Formula, Symmetry, Method, Result
Au2GaSn8, C2/m, r2SCAN, free-carrier plasma energy without interband screening 5.51 eV; lowest bare plasma energy over all polarisations 4.82 eV; ħω of the lowest plasmon 13.03 eV; −ε_1/ε_2 at 633 nm 1.4; total solar absorptance of an opaque surface 20 %; luminous transmittance T_lum for a 10 nm thin film 18 %
Y₈GeSe₃S₄, "R3̄m, rhombohedral", r2SCAN, free-carrier plasma energy without interband screening 3.79 eV; lowest bare plasma energy over all polarisations 3.48 eV; ħω of the lowest plasmon 17.27 eV; −ε_1/ε_2 at 633 nm 0.37; total solar absorptance of an opaque surface 45 %; luminous transmittance T_lum for a 10 nm thin film 64 %
Nb2WCr, P4/mmm, r2SCAN, free-carrier plasma energy without interband screening 6.43 eV; lowest bare plasma energy over all polarisations 6.31 eV; ħω of the lowest plasmon 13.67 eV; total solar absorptance of an opaque surface 36 %; luminous transmittance T_lum for a 10 nm thin film 18 %; width of the hyperbolic frequency range 0.00 eV
Ba₂Ag₄ZnGa₃, "P4̄m2, tetragonal", r2SCAN, free-carrier plasma energy without interband screening 4.15 eV; lowest bare plasma energy over all polarisations 3.75 eV; ħω of the lowest plasmon 10.30 eV; −ε_1/ε_2 at 633 nm 0.72; total solar absorptance of an opaque surface 32 %; luminous transmittance T_lum for a 10 nm thin film 29 %
SrMgNi8Sn4, I422, r2SCAN, free-carrier plasma energy without interband screening 3.24 eV; lowest bare plasma energy over all polarisations 2.82 eV; ħω of the lowest plasmon 14.08 eV; −ε_1/ε_2 at 633 nm 0.17; total solar absorptance of an opaque surface 44 %; luminous transmittance T_lum for a 10 nm thin film 39 %
ScRh4CuIn2, P4/mmm, r2SCAN, free-carrier plasma energy without interband screening 3.73 eV; lowest bare plasma energy over all polarisations 3.24 eV; ħω of the lowest plasmon 12.85 eV; total solar absorptance of an opaque surface 45 %; luminous transmittance T_lum for a 10 nm thin film 20 %; width of the hyperbolic frequency range 0.00 eV
YbNi4As2, P42/mnm, r2SCAN, free-carrier plasma energy without interband screening 3.00 eV; lowest bare plasma energy over all polarisations 2.79 eV; ħω of the lowest plasmon 17.52 eV; −ε_1/ε_2 at 633 nm 0.16; total solar absorptance of an opaque surface 41 %; luminous transmittance T_lum for a 10 nm thin film 32 %
Sr3Ir2Ga3, Cmcm, r2SCAN, free-carrier plasma energy without interband screening 2.70 eV; lowest bare plasma energy over all polarisations 1.49 eV; ħω of the lowest plasmon 12.08 eV; −ε_1/ε_2 at 633 nm 0.02; total solar absorptance of an opaque surface 44 %; luminous transmittance T_lum for a 10 nm thin film 31 %
ordered Zr₀.₅Ti₀.₅, "Amm2, orthorhombic", r2SCAN, free-carrier plasma energy without interband screening 2.38 eV; lowest bare plasma energy over all polarisations 2.12 eV; ħω of the lowest plasmon 9.49 eV; −ε_1/ε_2 at 633 nm 0.09; total solar absorptance of an opaque surface 37 %; luminous transmittance T_lum for a 10 nm thin film 17 %
SrPtAgGa₂, "P4/nmm, tetragonal", r2SCAN, free-carrier plasma energy without interband screening 4.89 eV; lowest bare plasma energy over all polarisations 3.99 eV; ħω of the lowest plasmon 12.00 eV; −ε_1/ε_2 at 633 nm 0.79; total solar absorptance of an opaque surface 31 %; luminous transmittance T_lum for a 10 nm thin film 33 %
V₆MoIr, "Amm2, orthorhombic", r2SCAN, free-carrier plasma energy without interband screening 5.14 eV; lowest bare plasma energy over all polarisations 4.65 eV; ħω of the lowest plasmon 11.06 eV; −ε_1/ε_2 at 633 nm 0.15; total solar absorptance of an opaque surface 35 %; luminous transmittance T_lum for a 10 nm thin film 17 %
Y₃PdIn₃Si₂, "P6̄2m, hexagonal", r2SCAN, free-carrier plasma energy without interband screening 3.21 eV; lowest bare plasma energy over all polarisations 2.77 eV; ħω of the lowest plasmon 13.57 eV; total solar absorptance of an opaque surface 47 %; luminous transmittance T_lum for a 10 nm thin film 22 %; width of the hyperbolic frequency range 0.00 eV
La₂GeBi, "Cmcm, orthorhombic", r2SCAN+rVV10, free-carrier plasma energy without interband screening 2.25 eV; lowest bare plasma energy over all polarisations 1.79 eV; ħω of the lowest plasmon 12.93 eV; total solar absorptance of an opaque surface 57 %; luminous transmittance T_lum for a 10 nm thin film 33 %; width of the hyperbolic frequency range 0.00 eV
ZnTi4N2S, P-6m2, r2SCAN, free-carrier plasma energy without interband screening 2.84 eV; lowest bare plasma energy over all polarisations 2.32 eV; ħω of the lowest plasmon 16.37 eV; −ε_1/ε_2 at 633 nm 0.01; total solar absorptance of an opaque surface 42 %; luminous transmittance T_lum for a 10 nm thin film 24 %
Mo₃Ni₂Pt₄, "C2/m, monoclinic", r2SCAN, free-carrier plasma energy without interband screening 3.21 eV; lowest bare plasma energy over all polarisations 3.06 eV; total solar absorptance of an opaque surface 34 %; luminous transmittance T_lum for a 10 nm thin film 9 %; width of the hyperbolic frequency range 0.00 eV; mean imaginary part of the interband dielectric function from 800 to 2500 nm 62
Y₂RhIn₃, "Pmm2, orthorhombic", r2SCAN, free-carrier plasma energy without interband screening 3.96 eV; lowest bare plasma energy over all polarisations 2.35 eV; ħω of the lowest plasmon 12.25 eV; −ε_1/ε_2 at 633 nm 0.08; total solar absorptance of an opaque surface 42 %; luminous transmittance T_lum for a 10 nm thin film 28 %